Relaxed structures from a DFT study of Sc on Ta's site at the 1/2⟨111⟩ screw dislocation in Ta (Im-3m)

They can include metastable forms and reference structures, such as a clean host or a free molecule. Learned potentials proposed many of the starting structures, and made any amorphous part.

The defect in the dipole's cell (ScTa404), relaxed in PBEsol with the first 222 atoms held:
405
Lattice="20.1175 -20.9409 1.3583 20.1175 20.9409 -1.3583 0 0 8.5265" pbc="T T T"
Ta 20.804 17.443 -1.094
Ta 11.43 10.471 -0.601
Ta 15.443 8.143 -0.408
Ta 23.48 12.792 -0.355
Ta 19.458 5.823 -0.274
Ta 19.456 10.471 -0.34
Ta 19.46 15.12 -0.248
Ta 6.075 5.815 -0.018
Ta 15.485 -1.178 0.117
Ta 10.098 3.543 0.249
Ta 4.705 -1.177 0.336
Ta 10.095 8.146 0.263
Ta 11.452 -3.509 0.509
Ta 14.115 5.815 0.529
Ta 14.104 10.471 0.475
Ta 26.17 12.791 0.496
Ta 11.443 -8.153 0.598
Ta 18.118 8.146 0.607
Ta 22.138 10.472 0.596
Ta 18.118 12.797 0.62
Ta 8.746 1.156 0.714
Ta 4.737 3.485 0.741
Ta 22.138 15.115 0.682
Ta 18.129 3.491 0.756
Ta 7.401 -5.836 0.891
Ta 14.124 1.143 0.868
Ta 18.154 -1.172 1.024
Ta 8.749 5.826 1.104
Ta 18.168 -5.827 1.238
Ta 3.366 -3.504 1.169
Ta 7.351 -1.213 1.179
Ta 22.187 -12.796 1.279
Ta 18.167 -10.471 1.303
Ta 22.187 -8.145 1.292
Ta 14.141 -3.52 1.258
Ta 26.201 -10.47 1.424
Ta 14.135 -8.151 1.41
Ta 12.771 8.145 1.365
Ta 3.385 1.16 1.489
Ta 12.771 3.489 1.484
Ta 16.779 10.472 1.513
Ta 10.095 -5.832 1.634
Ta 10.096 -1.192 1.639
Ta 16.785 5.818 1.579
Ta 20.797 8.15 1.568
Ta 20.796 12.794 1.581
Ta 24.825 15.109 1.56
Ta 20.804 17.443 1.748
Ta 16.803 1.158 1.829
Ta 7.421 3.49 1.853
Ta 6.049 -3.521 2.023
Ta 20.845 -15.119 2.147
Ta 16.823 -3.507 2.117
Ta 12.84 -1.213 2.105
Ta 20.849 -10.471 2.239
Ta 20.847 -5.822 2.173
Ta 11.442 5.825 2.249
Ta 11.43 10.471 2.241
Ta 24.862 -12.799 2.291
Ta 16.826 -8.151 2.261
Ta 2.035 -1.172 2.281
Ta 12.789 -5.837 2.379
Ta 6.066 1.143 2.444
Ta 15.443 8.143 2.435
Ta 28.875 -10.47 2.5
Ta 19.456 10.471 2.502
Ta 23.48 12.792 2.488
Ta 11.444 1.152 2.59
Ta 15.453 3.483 2.594
Ta 19.458 5.823 2.568
Ta 19.46 15.12 2.594
Ta 8.746 -8.153 2.663
Ta 8.739 -3.509 2.764
Ta 6.075 5.815 2.825
Ta 19.502 -3.498 3.03
Ta 15.485 -1.178 2.959
Ta 23.519 -15.124 3.134
Ta 10.098 3.543 3.091
Ta 10.095 8.146 3.105
Ta 19.509 -12.793 3.16
Ta 23.526 -10.471 3.228
Ta 19.508 -8.149 3.173
Ta 15.482 -5.833 3.197
Ta 4.705 -1.177 3.178
Ta 14.104 10.471 3.317
Ta 26.17 12.791 3.339
Ta 27.534 -12.796 3.361
Ta 11.443 -8.153 3.44
Ta 11.452 -3.509 3.352
Ta 14.115 5.815 3.371
Ta 18.118 8.146 3.449
Ta 22.138 10.472 3.438
Ta 18.118 12.796 3.462
Ta 22.138 15.115 3.524
Ta 8.746 1.156 3.556
Ta 4.737 3.485 3.583
Ta 18.129 3.491 3.598
Ta 7.401 -5.836 3.733
Ta 14.124 1.143 3.71
Ta 22.175 -17.45 3.944
Ta 18.154 -1.172 3.866
Ta 8.749 5.826 3.946
Ta 3.366 -3.504 4.011
Ta 7.351 -1.213 4.021
Ta 22.187 -12.796 4.121
Ta 18.167 -10.471 4.145
Ta 22.187 -8.145 4.134
Ta 18.168 -5.827 4.08
Ta 14.141 -3.52 4.1
Ta 12.771 8.145 4.207
Ta 26.201 -10.47 4.266
Ta 14.135 -8.151 4.252
Ta 3.385 1.16 4.331
Ta 12.771 3.489 4.326
Ta 16.785 5.818 4.422
Ta 20.797 8.15 4.41
Ta 16.779 10.472 4.355
Ta 20.796 12.794 4.423
Ta 24.825 15.109 4.402
Ta 10.095 -5.832 4.476
Ta 10.096 -1.192 4.481
Ta 20.804 17.443 4.59
Ta 16.803 1.158 4.671
Ta 7.421 3.49 4.695
Ta 6.049 -3.521 4.865
Ta 12.84 -1.213 4.947
Ta 20.845 -15.119 4.989
Ta 20.846 -5.822 5.015
Ta 16.823 -3.507 4.959
Ta 24.862 -12.799 5.134
Ta 20.849 -10.471 5.081
Ta 16.826 -8.151 5.103
Ta 2.035 -1.172 5.123
Ta 11.441 5.825 5.091
Ta 11.43 10.471 5.083
Ta 12.789 -5.837 5.221
Ta 28.875 -10.47 5.342
Ta 6.066 1.143 5.286
Ta 15.443 8.143 5.277
Ta 19.456 10.471 5.344
Ta 23.48 12.792 5.33
Ta 11.444 1.152 5.432
Ta 15.453 3.483 5.436
Ta 19.458 5.823 5.41
Ta 19.46 15.12 5.436
Ta 8.746 -8.153 5.505
Ta 8.739 -3.509 5.606
Ta 6.075 5.815 5.667
Ta 15.485 -1.178 5.801
Ta 19.502 -3.498 5.872
Ta 10.098 3.543 5.934
Ta 10.094 8.146 5.947
Ta 23.519 -15.124 5.976
Ta 19.509 -12.793 6.002
Ta 19.508 -8.149 6.015
Ta 15.482 -5.833 6.039
Ta 4.705 -1.177 6.02
Ta 23.526 -10.471 6.07
Ta 27.534 -12.796 6.204
Ta 11.452 -3.509 6.194
Ta 14.115 5.815 6.213
Ta 14.104 10.471 6.159
Ta 26.17 12.791 6.181
Ta 11.443 -8.153 6.282
Ta 18.118 8.146 6.291
Ta 22.138 10.472 6.28
Ta 18.118 12.796 6.304
Ta 8.746 1.156 6.398
Ta 4.736 3.485 6.425
Ta 18.129 3.491 6.441
Ta 22.138 15.115 6.365
Ta 7.401 -5.836 6.575
Ta 14.124 1.143 6.553
Ta 18.154 -1.172 6.708
Ta 22.175 -17.45 6.786
Ta 8.749 5.826 6.788
Ta 18.168 -5.827 6.922
Ta 3.366 -3.504 6.854
Ta 14.141 -3.52 6.942
Ta 7.351 -1.213 6.863
Ta 22.187 -12.796 6.963
Ta 18.167 -10.471 6.987
Ta 22.187 -8.145 6.976
Ta 12.771 8.145 7.049
Ta 26.201 -10.47 7.108
Ta 14.135 -8.151 7.094
Ta 3.385 1.16 7.173
Ta 12.771 3.489 7.168
Ta 16.779 10.472 7.197
Ta 24.825 15.109 7.244
Ta 10.095 -5.832 7.318
Ta 10.096 -1.192 7.323
Ta 16.785 5.818 7.263
Ta 20.797 8.15 7.252
Ta 20.796 12.794 7.264
Ta 16.803 1.158 7.513
Ta 7.421 3.49 7.536
Ta 6.049 -3.521 7.707
Ta 20.845 -15.119 7.831
Ta 16.823 -3.507 7.802
Ta 12.839 -1.213 7.789
Ta 20.849 -10.471 7.924
Ta 16.826 -8.151 7.946
Ta 20.847 -5.822 7.858
Ta 11.442 5.825 7.933
Ta 24.862 -12.799 7.976
Ta 2.035 -1.172 7.965
Ta 12.789 -5.837 8.063
Ta 6.066 1.143 8.128
Ta 28.875 -10.47 8.185
Ta 8.746 -8.153 8.347
Ta 11.444 1.152 8.274
Ta 15.453 3.483 8.277
Ta 8.739 -3.509 8.448
Ta 19.502 -3.498 8.715
Ta 23.519 -15.124 8.819
Ta 19.508 -12.793 8.845
Ta 23.526 -10.471 8.913
Ta 19.508 -8.149 8.858
Ta 15.482 -5.833 8.882
Ta 27.534 -12.796 9.046
Ta 22.175 -17.45 9.629
Ta 27.517 10.473 -0.528
Ta 23.479 8.153 -0.36
Ta 15.443 12.799 -0.394
Ta 23.478 3.509 -0.209
Ta 19.476 1.164 -0.063
Ta 34.274 3.526 -0.143
Ta 19.477 19.777 -0.014
Ta 23.5 -1.162 0.081
Sc 30.208 1.207 0.278
Ta 30.211 5.831 0.267
Ta 27.535 -3.49 0.424
Ta 36.925 -1.164 0.398
Ta 27.534 -8.145 0.535
Ta 26.169 8.155 0.493
Ta 33.004 1.218 0.681
Ta 26.149 3.525 0.658
Ta 22.134 5.829 0.665
Ta 31.557 -5.827 0.794
Ta 18.131 17.45 0.792
Ta 22.147 1.171 0.885
Ta 32.906 5.838 0.995
Ta 22.175 -3.492 1.147
Ta 35.57 -3.486 1.149
Ta 26.181 -1.145 1.053
Ta 18.17 -15.113 1.213
Ta 31.576 -1.175 1.156
Ta 28.864 8.157 1.303
Ta 14.136 -12.787 1.398
Ta 26.191 -5.815 1.372
Ta 28.819 3.532 1.427
Ta 12.772 12.796 1.378
Ta 24.824 10.472 1.481
Ta 10.094 -10.467 1.629
Ta 30.212 -8.146 1.636
Ta 35.609 1.177 1.551
Ta 24.816 5.837 1.552
Ta 16.787 15.124 1.604
Ta 30.218 -3.542 1.65
Ta 20.8 3.499 1.714
Ta 24.812 1.18 1.795
Ta 20.83 -19.777 1.906
Ta 34.233 -5.816 1.915
Ta 20.828 -1.166 1.968
Ta 31.566 3.509 1.967
Ta 16.826 -17.434 2.078
Ta 31.558 8.155 2.075
Ta 24.851 -3.483 2.153
Ta 28.87 -1.171 2.193
Ta 16.826 -12.789 2.251
Ta 24.862 -8.143 2.307
Ta 34.235 -1.146 2.268
Ta 27.515 10.473 2.313
Ta 12.789 -10.469 2.428
Ta 27.506 5.848 2.377
Ta 15.444 12.798 2.448
Ta 28.866 -5.825 2.491
Ta 38.27 1.171 2.451
Ta 23.478 8.153 2.483
Ta 23.475 3.509 2.634
Ta 27.441 1.204 2.669
Ta 34.259 3.525 2.704
Ta 19.476 1.164 2.779
Ta 19.478 19.777 2.828
Ta 32.89 -3.497 2.882
Ta 23.502 -1.158 2.923
Ta 19.502 -17.443 2.99
Ta 30.204 5.836 3.107
Ta 15.483 -15.106 3.173
Ta 23.52 -5.818 3.163
Ta 36.919 -1.162 3.242
Ta 30.17 1.205 3.164
Ta 15.481 -10.47 3.26
Ta 27.533 -3.493 3.265
Ta 26.169 8.155 3.338
Ta 27.535 -8.145 3.377
Ta 32.937 1.22 3.514
Ta 26.154 3.525 3.501
Ta 22.135 5.829 3.508
Ta 31.557 -5.827 3.636
Ta 18.13 17.452 3.634
Ta 22.151 1.171 3.727
Ta 32.906 5.842 3.84
Ta 26.182 -1.146 3.898
Ta 22.177 -3.489 3.99
Ta 35.569 -3.486 3.991
Ta 31.555 -1.16 3.994
Ta 18.168 -15.114 4.055
Ta 28.864 8.157 4.148
Ta 14.135 -12.789 4.239
Ta 26.191 -5.816 4.213
Ta 12.771 12.796 4.221
Ta 28.842 3.522 4.256
Ta 24.824 10.473 4.324
Ta 35.6 1.176 4.386
Ta 24.821 5.835 4.395
Ta 16.787 15.124 4.447
Ta 10.094 -10.468 4.471
Ta 30.211 -8.146 4.478
Ta 30.209 -3.541 4.49
Ta 24.823 1.177 4.641
Ta 20.802 3.499 4.557
Ta 20.83 -19.777 4.748
Ta 34.231 -5.817 4.756
Ta 20.828 -1.164 4.811
Ta 31.576 3.518 4.801
Ta 16.823 -17.436 4.921
Ta 31.559 8.156 4.917
Ta 24.854 -3.485 4.997
Ta 28.867 -1.158 5.028
Ta 16.826 -12.79 5.092
Ta 24.861 -8.143 5.149
Ta 34.241 -1.147 5.11
Ta 27.515 5.844 5.216
Ta 27.517 10.473 5.156
Ta 12.789 -10.469 5.27
Ta 28.864 -5.827 5.333
Ta 38.272 1.17 5.291
Ta 23.479 8.153 5.325
Ta 15.443 12.799 5.29
Ta 27.484 1.219 5.519
Ta 23.481 3.508 5.475
Ta 34.267 3.525 5.541
Ta 19.476 1.164 5.622
Ta 32.888 -3.494 5.72
Ta 19.478 19.776 5.67
Ta 19.502 -17.442 5.832
Ta 23.505 -1.161 5.763
Ta 30.237 1.202 5.916
Ta 15.483 -15.107 6.015
Ta 23.519 -5.818 6.006
Ta 30.216 5.836 5.954
Ta 15.481 -10.47 6.102
Ta 27.53 -3.497 6.104
Ta 36.922 -1.16 6.082
Ta 27.534 -8.145 6.219
Ta 26.171 8.153 6.18
Ta 26.162 3.525 6.339
Ta 22.136 5.828 6.349
Ta 32.979 1.203 6.364
Ta 31.556 -5.825 6.478
Ta 18.133 17.449 6.476
Ta 22.153 1.171 6.567
Ta 26.189 -1.145 6.74
Ta 32.915 5.845 6.679
Ta 22.177 -3.491 6.831
Ta 35.572 -3.485 6.834
Ta 31.555 -1.177 6.83
Ta 18.169 -15.113 6.897
Ta 28.865 8.156 6.99
Ta 14.136 -12.788 7.081
Ta 26.189 -5.816 7.055
Ta 28.852 3.512 7.09
Ta 12.772 12.796 7.063
Ta 35.61 1.178 7.231
Ta 24.821 5.837 7.237
Ta 24.825 10.472 7.165
Ta 10.095 -10.468 7.313
Ta 30.212 -8.146 7.32
Ta 30.2 -3.543 7.33
Ta 16.787 15.124 7.288
Ta 20.802 3.498 7.398
Ta 24.814 1.178 7.476
Ta 20.83 -19.778 7.59
Ta 34.231 -5.815 7.597
Ta 31.6 3.527 7.631
Ta 20.829 -1.165 7.652
Ta 16.829 -17.435 7.761
Ta 24.852 -3.484 7.838
Ta 31.559 8.156 7.761
Ta 16.826 -12.789 7.934
Ta 28.849 -1.17 7.865
Ta 24.862 -8.143 7.992
Ta 34.244 -1.147 7.955
Ta 12.79 -10.469 8.113
Ta 38.276 1.17 8.133
Ta 27.515 5.84 8.061
Ta 28.865 -5.827 8.176
Ta 27.421 1.218 8.351
Ta 32.885 -3.491 8.561
Ta 19.504 -17.442 8.674
Ta 23.52 -5.818 8.848
Ta 15.487 -15.104 8.857
Ta 15.482 -10.47 8.944

The defect in the dipole's cell (ScTa404), relaxed in PBEsol with the first 222 atoms held:
405
Lattice="20.1175 -20.9409 1.3583 20.1175 20.9409 -1.3583 0 0 8.5265" pbc="T T T"
Ta 11.43 10.471 -0.601
Ta 15.443 8.143 -0.408
Ta 23.479 8.151 -0.363
Ta 23.48 12.792 -0.355
Ta 19.458 5.823 -0.274
Ta 19.456 10.471 -0.34
Ta 19.476 1.164 -0.065
Ta 6.075 5.815 -0.018
Ta 15.485 -1.178 0.117
Ta 10.098 3.543 0.249
Ta 4.705 -1.177 0.336
Ta 10.095 8.146 0.263
Ta 11.452 -3.509 0.509
Ta 14.115 5.815 0.529
Ta 14.104 10.471 0.475
Ta 26.17 12.791 0.496
Ta 11.443 -8.153 0.598
Ta 18.118 8.146 0.607
Ta 22.138 10.472 0.596
Ta 8.746 1.156 0.714
Ta 4.737 3.485 0.741
Ta 22.137 5.828 0.661
Ta 22.138 15.115 0.682
Ta 18.129 3.491 0.756
Ta 7.401 -5.836 0.891
Ta 14.124 1.143 0.868
Ta 18.154 -1.172 1.024
Ta 22.176 -3.49 1.143
Ta 8.749 5.826 1.104
Ta 18.168 -5.827 1.238
Ta 3.366 -3.504 1.169
Ta 7.351 -1.213 1.179
Ta 22.187 -12.796 1.279
Ta 22.187 -8.145 1.292
Ta 14.141 -3.52 1.258
Ta 26.201 -10.47 1.424
Ta 14.135 -8.151 1.41
Ta 12.771 8.145 1.365
Ta 12.771 3.489 1.484
Ta 16.779 10.472 1.513
Ta 24.824 10.471 1.48
Ta 10.095 -5.832 1.634
Ta 10.096 -1.192 1.639
Ta 16.785 5.818 1.579
Ta 20.797 8.15 1.568
Ta 20.796 12.794 1.581
Ta 24.825 15.109 1.56
Ta 20.803 3.499 1.711
Ta 16.803 1.158 1.829
Ta 7.421 3.49 1.853
Ta 6.049 -3.521 2.023
Ta 20.829 -1.164 1.964
Ta 16.823 -3.507 2.117
Ta 12.84 -1.213 2.105
Ta 20.849 -10.471 2.239
Ta 20.847 -5.822 2.173
Ta 11.442 5.825 2.249
Ta 11.43 10.471 2.241
Ta 24.862 -12.799 2.291
Ta 16.826 -8.151 2.261
Ta 24.862 -8.143 2.306
Ta 12.789 -5.837 2.379
Ta 6.066 1.143 2.444
Ta 15.443 8.143 2.435
Ta 28.875 -10.47 2.5
Ta 23.479 8.151 2.48
Ta 19.456 10.471 2.502
Ta 23.48 12.792 2.488
Ta 11.444 1.152 2.59
Ta 15.453 3.483 2.594
Ta 19.458 5.823 2.568
Ta 8.746 -8.153 2.663
Ta 8.739 -3.509 2.764
Ta 19.476 1.164 2.777
Ta 6.075 5.815 2.825
Ta 19.502 -3.498 3.03
Ta 15.485 -1.178 2.959
Ta 23.519 -15.124 3.134
Ta 10.098 3.543 3.091
Ta 10.095 8.146 3.105
Ta 23.526 -10.471 3.228
Ta 19.508 -8.149 3.173
Ta 15.482 -5.833 3.197
Ta 23.52 -5.817 3.162
Ta 4.705 -1.177 3.178
Ta 14.104 10.471 3.317
Ta 26.17 12.791 3.339
Ta 27.534 -12.796 3.361
Ta 11.443 -8.153 3.44
Ta 11.452 -3.509 3.352
Ta 14.115 5.815 3.371
Ta 18.118 8.146 3.449
Ta 22.138 10.472 3.438
Ta 22.137 5.828 3.503
Ta 22.138 15.115 3.524
Ta 8.746 1.156 3.556
Ta 4.737 3.485 3.583
Ta 18.129 3.491 3.598
Ta 7.401 -5.836 3.733
Ta 14.124 1.143 3.71
Ta 18.154 -1.172 3.866
Ta 8.749 5.826 3.946
Ta 3.366 -3.504 4.011
Ta 22.176 -3.49 3.985
Ta 7.351 -1.213 4.021
Ta 22.187 -12.796 4.121
Ta 22.187 -8.145 4.134
Ta 18.168 -5.827 4.08
Ta 14.141 -3.52 4.1
Ta 12.771 8.145 4.207
Ta 26.201 -10.47 4.266
Ta 14.135 -8.151 4.252
Ta 12.771 3.489 4.326
Ta 24.824 10.471 4.322
Ta 16.785 5.818 4.422
Ta 20.797 8.15 4.41
Ta 16.779 10.472 4.355
Ta 20.796 12.794 4.423
Ta 24.825 15.109 4.402
Ta 10.095 -5.832 4.476
Ta 10.096 -1.192 4.481
Ta 20.803 3.499 4.553
Ta 16.803 1.158 4.671
Ta 7.421 3.49 4.695
Ta 20.829 -1.164 4.806
Ta 6.049 -3.521 4.865
Ta 12.84 -1.213 4.947
Ta 20.846 -5.822 5.015
Ta 16.823 -3.507 4.959
Ta 24.862 -12.799 5.134
Ta 20.849 -10.471 5.081
Ta 16.826 -8.151 5.103
Ta 24.862 -8.143 5.149
Ta 11.441 5.825 5.091
Ta 11.43 10.471 5.083
Ta 12.789 -5.837 5.221
Ta 28.875 -10.47 5.342
Ta 6.066 1.143 5.286
Ta 15.443 8.143 5.277
Ta 23.479 8.151 5.322
Ta 19.456 10.471 5.344
Ta 23.48 12.792 5.33
Ta 11.444 1.152 5.432
Ta 15.453 3.483 5.436
Ta 19.458 5.823 5.41
Ta 8.746 -8.153 5.505
Ta 8.739 -3.509 5.606
Ta 19.476 1.164 5.619
Ta 6.075 5.815 5.667
Ta 15.485 -1.178 5.801
Ta 19.502 -3.498 5.872
Ta 10.098 3.543 5.934
Ta 10.094 8.146 5.947
Ta 23.519 -15.124 5.976
Ta 19.508 -8.149 6.015
Ta 15.482 -5.833 6.039
Ta 23.52 -5.817 6.004
Ta 4.705 -1.177 6.02
Ta 23.526 -10.471 6.07
Ta 27.534 -12.796 6.204
Ta 11.452 -3.509 6.194
Ta 14.115 5.815 6.213
Ta 14.104 10.471 6.159
Ta 26.17 12.791 6.181
Ta 11.443 -8.153 6.282
Ta 22.137 5.828 6.345
Ta 18.118 8.146 6.291
Ta 22.138 10.472 6.28
Ta 8.746 1.156 6.398
Ta 4.736 3.485 6.425
Ta 18.129 3.491 6.441
Ta 22.138 15.115 6.365
Ta 7.401 -5.836 6.575
Ta 14.124 1.143 6.553
Ta 18.154 -1.172 6.708
Ta 22.176 -3.49 6.827
Ta 8.749 5.826 6.788
Ta 18.168 -5.827 6.922
Ta 3.366 -3.504 6.854
Ta 14.141 -3.52 6.942
Ta 7.351 -1.213 6.863
Ta 22.187 -12.796 6.963
Ta 22.187 -8.145 6.976
Ta 12.771 8.145 7.049
Ta 26.201 -10.47 7.108
Ta 14.135 -8.151 7.094
Ta 12.771 3.489 7.168
Ta 16.779 10.472 7.197
Ta 24.824 10.471 7.163
Ta 24.825 15.109 7.244
Ta 10.095 -5.832 7.318
Ta 10.096 -1.192 7.323
Ta 16.785 5.818 7.263
Ta 20.797 8.15 7.252
Ta 20.796 12.794 7.264
Ta 20.803 3.499 7.395
Ta 16.803 1.158 7.513
Ta 7.421 3.49 7.536
Ta 20.829 -1.164 7.649
Ta 6.049 -3.521 7.707
Ta 16.823 -3.507 7.802
Ta 12.839 -1.213 7.789
Ta 20.849 -10.471 7.924
Ta 16.826 -8.151 7.946
Ta 20.847 -5.822 7.858
Ta 11.442 5.825 7.933
Ta 24.862 -12.799 7.976
Ta 24.862 -8.143 7.991
Ta 12.789 -5.837 8.063
Ta 6.066 1.143 8.128
Ta 28.875 -10.47 8.185
Ta 8.746 -8.153 8.347
Ta 11.444 1.152 8.274
Ta 15.453 3.483 8.277
Ta 8.739 -3.509 8.448
Ta 19.502 -3.498 8.715
Ta 23.519 -15.124 8.819
Ta 23.52 -5.817 8.846
Ta 23.526 -10.471 8.913
Ta 19.508 -8.149 8.858
Ta 15.482 -5.833 8.882
Ta 27.534 -12.796 9.046
Ta 20.807 17.44 -1.098
Ta 27.516 10.472 -0.529
Ta 15.444 12.798 -0.398
Ta 19.461 15.119 -0.254
Ta 23.48 3.508 -0.215
Ta 34.297 3.565 -0.139
Ta 19.481 19.772 -0.016
Ta 30.213 5.829 0.291
Ta 27.53 -3.49 0.412
Ta 36.92 -1.159 0.395
Ta 30.126 1.193 0.401
Ta 27.534 -8.144 0.533
Ta 26.169 8.153 0.493
Ta 18.119 12.796 0.617
Sc 32.951 1.21 0.714
Ta 26.161 3.525 0.651
Ta 31.558 -5.831 0.785
Ta 18.13 17.452 0.785
Ta 22.152 1.173 0.876
Ta 26.178 -1.145 1.034
Ta 32.904 5.836 1.021
Ta 35.566 -3.48 1.131
Ta 31.515 -1.224 1.05
Ta 18.172 -15.113 1.218
Ta 18.168 -10.47 1.303
Ta 28.863 8.156 1.309
Ta 14.132 -12.784 1.409
Ta 26.191 -5.815 1.368
Ta 28.835 3.521 1.432
Ta 12.771 12.795 1.375
Ta 3.386 1.16 1.488
Ta 24.819 5.835 1.548
Ta 10.094 -10.469 1.633
Ta 30.211 -8.147 1.633
Ta 30.205 -3.547 1.648
Ta 35.659 1.191 1.577
Ta 16.787 15.126 1.597
Ta 20.806 17.441 1.744
Ta 24.82 1.18 1.79
Ta 20.832 -19.778 1.904
Ta 34.233 -5.817 1.905
Ta 31.533 3.518 2.045
Ta 16.833 -17.43 2.087
Ta 20.849 -15.118 2.148
Ta 24.849 -3.485 2.148
Ta 31.559 8.156 2.087
Ta 28.864 -1.155 2.153
Ta 34.225 -1.135 2.247
Ta 16.826 -12.788 2.257
Ta 2.035 -1.172 2.279
Ta 27.516 10.472 2.313
Ta 12.789 -10.467 2.433
Ta 27.511 5.842 2.373
Ta 15.444 12.798 2.444
Ta 28.865 -5.825 2.486
Ta 38.286 1.171 2.461
Ta 27.467 1.211 2.64
Ta 23.48 3.508 2.627
Ta 19.46 15.12 2.588
Ta 34.261 3.53 2.717
Ta 19.479 19.773 2.828
Ta 32.897 -3.501 2.854
Ta 23.502 -1.157 2.913
Ta 19.505 -17.439 2.992
Ta 30.204 5.841 3.136
Ta 15.48 -15.105 3.182
Ta 19.51 -12.792 3.162
Ta 36.916 -1.156 3.231
Ta 30.162 1.203 3.238
Ta 15.48 -10.469 3.264
Ta 27.533 -3.489 3.257
Ta 26.169 8.153 3.336
Ta 27.534 -8.144 3.375
Ta 26.161 3.522 3.493
Ta 18.119 12.795 3.46
Ta 31.557 -5.826 3.629
Ta 32.957 1.24 3.596
Ta 18.13 17.45 3.626
Ta 22.152 1.172 3.718
Ta 22.177 -17.45 3.944
Ta 31.56 -1.183 3.892
Ta 26.184 -1.142 3.875
Ta 32.902 5.839 3.864
Ta 35.574 -3.489 3.974
Ta 18.169 -15.111 4.06
Ta 18.167 -10.472 4.146
Ta 14.134 -12.787 4.249
Ta 26.192 -5.814 4.21
Ta 28.862 8.158 4.152
Ta 12.77 12.793 4.216
Ta 3.387 1.16 4.33
Ta 28.845 3.523 4.271
Ta 35.604 1.183 4.4
Ta 24.82 5.835 4.391
Ta 16.788 15.122 4.439
Ta 10.093 -10.468 4.475
Ta 30.212 -8.146 4.475
Ta 30.209 -3.536 4.487
Ta 24.823 1.18 4.632
Ta 20.805 17.442 4.586
Ta 20.83 -19.778 4.749
Ta 34.233 -5.817 4.747
Ta 16.826 -17.433 4.93
Ta 31.558 3.514 4.874
Ta 31.559 8.155 4.932
Ta 20.847 -15.118 4.99
Ta 24.852 -3.483 4.99
Ta 28.873 -1.145 4.992
Ta 16.824 -12.791 5.098
Ta 2.036 -1.172 5.121
Ta 34.239 -1.153 5.081
Ta 27.516 5.841 5.215
Ta 27.516 10.473 5.156
Ta 12.789 -10.47 5.276
Ta 28.866 -5.823 5.326
Ta 38.276 1.17 5.298
Ta 15.443 12.797 5.285
Ta 19.46 15.118 5.431
Ta 27.472 1.209 5.482
Ta 23.482 3.508 5.469
Ta 34.263 3.522 5.563
Ta 32.892 -3.503 5.693
Ta 19.478 19.775 5.669
Ta 19.501 -17.441 5.835
Ta 23.503 -1.157 5.755
Ta 15.481 -15.102 6.027
Ta 19.51 -12.792 6.004
Ta 30.209 5.84 5.974
Ta 15.481 -10.469 6.106
Ta 27.535 -3.486 6.097
Ta 36.921 -1.163 6.078
Ta 30.183 1.209 6.086
Ta 27.534 -8.143 6.218
Ta 26.17 8.153 6.178
Ta 26.165 3.522 6.332
Ta 18.118 12.796 6.302
Ta 32.978 1.201 6.359
Ta 31.555 -5.829 6.469
Ta 18.132 17.45 6.471
Ta 22.152 1.173 6.56
Ta 31.544 -1.2 6.739
Ta 26.18 -1.144 6.715
Ta 32.905 5.831 6.712
Ta 22.177 -17.45 6.786
Ta 35.573 -3.494 6.812
Ta 18.168 -15.116 6.901
Ta 18.168 -10.47 6.988
Ta 28.864 8.155 6.994
Ta 14.133 -12.786 7.09
Ta 26.191 -5.815 7.052
Ta 28.85 3.527 7.11
Ta 12.77 12.793 7.058
Ta 3.385 1.159 7.172
Ta 35.609 1.176 7.247
Ta 24.821 5.834 7.232
Ta 10.094 -10.469 7.318
Ta 30.211 -8.147 7.317
Ta 30.206 -3.541 7.33
Ta 16.787 15.124 7.282
Ta 24.821 1.18 7.473
Ta 20.829 -19.779 7.59
Ta 34.232 -5.821 7.589
Ta 31.566 3.492 7.708
Ta 16.826 -17.434 7.771
Ta 20.847 -15.119 7.831
Ta 24.849 -3.485 7.831
Ta 28.859 -1.147 7.832
Ta 31.56 8.154 7.773
Ta 16.825 -12.79 7.939
Ta 34.23 -1.178 7.91
Ta 2.036 -1.174 7.963
Ta 12.789 -10.468 8.117
Ta 38.273 1.171 8.142
Ta 27.516 5.841 8.058
Ta 28.864 -5.825 8.169
Ta 27.461 1.212 8.321
Ta 32.885 -3.51 8.532
Ta 23.501 -1.157 8.598
Ta 19.505 -17.442 8.677
Ta 19.51 -12.792 8.846
Ta 15.487 -15.095 8.863
Ta 15.482 -10.47 8.948
Ta 22.177 -17.45 9.628
